First-principles data

Mg3Se2S (space group Cc) | r2SCAN+rVV10 | electron density of states mass: 0.23 m_e | effective density of conduction states at 300 K: 2.8e+18 per cm³ | distance to the next conduction band: 1.49 eV | hole mass: 1.5 m_e | hole density of states mass: 3.9 m_e | effective density of valence states at 300 K: 1.9e+20 per cm³
Ba₇Nb₃O₁₅ (space group P1) | r2SCAN meta-GGA | electron density of states mass: 5.5 m_e | effective density of conduction states at 300 K: 3.2e+20 per cm³ | distance to the next conduction band of its spin: 0.02 eV | distance to the conduction bottom of the other spin: 3.07 eV | hole mass: 14 m_e | hole density of states mass: 8.4 m_e
PbInIO6 (space group P312) | r2SCAN meta-GGA | electron density of states mass: 0.52 m_e | effective density of conduction states at 300 K: 9.5e+18 per cm³ | distance to the next conduction band: 2.63 eV | hole mass: 0.75 m_e | hole density of states mass: 1.1 m_e | effective density of valence states at 300 K: 3.1e+19 per cm³
Cl₂GeHoNd (space group P3m1) | r2SCAN+rVV10 | electron density of states mass: 0.97 m_e | effective density of conduction states at 300 K: 2.4e+19 per cm³ | distance to the next conduction band: 2.42 eV | hole mass: 1.0 m_e | hole density of states mass: 2.3 m_e | effective density of valence states at 300 K: 9e+19 per cm³
Br₆CaInRb (space group P3̄1c) | r2SCAN+rVV10 | electron density of states mass: 0.87 m_e | effective density of conduction states at 300 K: 2e+19 per cm³ | distance to the next conduction band: 0.05 eV | hole mass: 9.2 m_e | hole density of states mass: 14 m_e | effective density of valence states at 300 K: 1.3e+21 per cm³
Br₅NbRb₂S (space group I4mm) | r2SCAN+rVV10 | electron density of states mass: 3.0 m_e | effective density of conduction states at 300 K: 1.3e+20 per cm³ | distance to the next conduction band: 0.68 eV | hole mass: 1.5 m_e | hole density of states mass: 3.9 m_e | effective density of valence states at 300 K: 1.9e+20 per cm³
H₂Mg₄NiO₆ (space group P3̄m1) | r2SCAN+U+rVV10 | electron density of states mass: 6.8 m_e | effective density of conduction states at 300 K: 4.4e+20 per cm³ | distance to the next conduction band of its spin: 0.10 eV | distance to the conduction bottom of the other spin: 0.14 eV | hole mass: 2.7 m_e | hole density of states mass: 3.0 m_e
AuI₂Li (space group R3̄m) | r2SCAN+rVV10 | electron density of states mass: 0.60 m_e | effective density of conduction states at 300 K: 1.2e+19 per cm³ | distance to the next conduction band: 2.64 eV | hole mass: 1.0 m_e | hole density of states mass: 3.9 m_e | effective density of valence states at 300 K: 2e+20 per cm³